Computed values

| Crystal | Symmetry | Case | Method | Result |
|---|---|---|---|---|
| ZrNb2Mn3 | I4/mmm | - | BEEF-vdW | density of states within about 0.4 eV of the Fermi level 0.780 states/eV per atom; spin polarisation near the Fermi level -7.47 %; largest spin moment on one atom 0.122 μB |
| tetragonal zircon BiVO4 | I41/amd | -1.6% biaxial strain in the (100) plane | HSE06 | theoretical band gap 3.76 eV |